DFT results

Calculations on a (010)-oriented surface of Sr<sub>3</sub>Pd<sub>2</sub>Sn<sub>3</sub> intermetallic (C2/m) (slab thickness = 9.3 Å) with PBEsol yield an average nearest-neighbour interatomic distance of 2.869 angstrom, a slab thickness between the outermost nuclei of 7.524 angstrom and a shortest interatomic distance of 2.622 angstrom.
With r²SCAN, we obtain for a (010)-oriented surface of Ti<sub>3</sub>Mo<sub>5</sub> intermetallic (C2/m) (slab thickness = 11.2 Å) an average nearest-neighbour interatomic distance of 2.658 angstrom, a slab thickness between the outermost nuclei of 9.133 angstrom and a shortest interatomic distance of 2.623 angstrom.
With r²SCAN, we obtain for a (110)-oriented surface of ZrPd<sub>2</sub>Ag intermetallic (P4/mmm) (slab thickness = 9.7 Å) an average nearest-neighbour interatomic distance of 2.720 angstrom, a slab thickness between the outermost nuclei of 7.632 angstrom and a shortest interatomic distance of 2.665 angstrom.
With PBEsol, we obtain for a (100) film of Fe2Pd8Ag (about 13 Å thick (on the ordered crystal's own axes), with Ni for the outermost Fe) an average nearest-neighbour interatomic distance of 2.580 angstrom, a height difference Δz between the highest and lowest atoms of 11.96 angstrom and a substituent–host nearest-neighbor distance in the film of 2.429 angstrom.